[r²SCAN] magnesium tin nitride (MgSn4N5) (Immm, no. 71): near-Fermi-level density of states (DOS, window half-width ≈ 0.2 eV) = 0.151 states/eV per atom, Hill-averaged shear modulus GH = 65.59 GPa, polycrystalline Young's modulus (Hill) = 170.5 GPa, VRH Poisson's ratio = 0.300, longitudinal acoustic velocity (polycrystalline average) = 5.675 km s⁻¹, transverse elastic wave velocity in the polycrystal = 3.034 km s⁻¹
[GGA-PBEsol] L12 GaFe3, uniaxially strained by -2.25% along [111], zero transverse strain: near-Fermi-level density of states (DOS, window half-width ≈ 0.2 eV) = 0.581 states/eV per atom, mean Fermi velocity ⟨vF⟩ = 2.656 10⁵ m/s, spin polarisation of the electronic states near the Fermi level = 4.62 %, maximum spin magnetic moment on a single atom = 2.266 μ_B, MAE (positive for easy axis) = -0.012 meV/atom, uniaxial magnetocrystalline anisotropy constant Ku (positive for easy axis) = -0.164 MJ/m³; vs expt.: unstrained GaFe3 (Fm-3m): ordered moment 2.18 μB (for Fe, 298 K, site D)
[TM] Ru2AgNiAl4 intermetallic (P4mm, no. 99): near-Fermi-level density of states (DOS, window half-width ≈ 0.2 eV) = 0.491 states/eV per atom
[r²SCAN] NbW2AgAl5 intermetallic (C2, no. 5), -0.5% equibiaxial strain in (100): near-Fermi-level density of states (DOS, window half-width ≈ 0.2 eV) = 0.506 states/eV per atom, strain energy = 0.446 meV/atom, average in-plane normal stress (+ tensile, − compressive) = -0.903 GPa
[HSE] Pt5Cu3 intermetallic (Cmmm, no. 65): near-Fermi-level density of states (DOS, window half-width ≈ 0.2 eV) = 0.619 states/eV per atom, Hill-averaged shear modulus GH = 64.30 GPa, polycrystalline Young's modulus (Hill) = 175.4 GPa, VRH Poisson's ratio = 0.364, longitudinal acoustic velocity (polycrystalline average) = 4.174 km s⁻¹, transverse elastic wave velocity in the polycrystal = 1.931 km s⁻¹
[LDA (VWN)] Ga2GeN (P63/mmc), at 6 GPa: near-Fermi-level density of states (DOS, window half-width ≈ 0.2 eV) = 0.340 states/eV per atom
[mBEEF] Ir3ZrGe2Si2 (Pm, no. 6): near-Fermi-level density of states (DOS, window half-width ≈ 0.2 eV) = 0.427 states/eV per atom
[GGA-PBEsol] sodium potassium selenide (NaKSe) (Cmme, no. 67), with the lattice vectors of NaAgSe: near-Fermi-level density of states (DOS, window half-width ≈ 0.2 eV) = 0.177 states/eV per atom
[GGA-PBEsol] AlGaNSb (P3m1, no. 156): near-Fermi-level density of states (DOS, window half-width ≈ 0.2 eV) = 0.376 states/eV per atom, mean Fermi velocity ⟨vF⟩ = 5.436 10⁵ m/s
[r²SCAN] LaZr intermetallic (Pm-3m, no. 221), with the lattice vectors of LaIn: near-Fermi-level density of states (DOS, window half-width ≈ 0.2 eV) = 1.637 states/eV per atom, mean Fermi velocity ⟨vF⟩ = 2.677 10⁵ m/s
[SG4] Ba2ZnAsBi (Cmc21, no. 36): near-Fermi-level density of states (DOS, window half-width ≈ 0.2 eV) = 0.270 states/eV per atom
[r2SCAN-L] CaCu2Sn2 intermetallic (C2/m, no. 12): near-Fermi-level density of states (DOS, window half-width ≈ 0.2 eV) = 0.372 states/eV per atom
[GGA-PBEsol] TiVCu (Cmmm), on the lattice of HfTiCu: near-Fermi-level density of states (DOS, window half-width ≈ 0.2 eV) = 1.356 states/eV per atom, spin polarisation of the electronic states near the Fermi level = 28.24 %, maximum spin magnetic moment on a single atom = 0.895 μ_B
[r2SCAN+SOC] Sc2AgCu2 intermetallic (I4/mmm, no. 139): near-Fermi-level density of states (DOS, window half-width ≈ 0.2 eV) = 0.524 states/eV per atom
[SOGGA] Mo4Pd3Pt intermetallic (Fmm2, no. 42): near-Fermi-level density of states (DOS, window half-width ≈ 0.2 eV) = 0.815 states/eV per atom
[SCAN] titanium disilicide (P6422, no. 181): near-Fermi-level density of states (DOS, window half-width ≈ 0.2 eV) = 0.386 states/eV per atom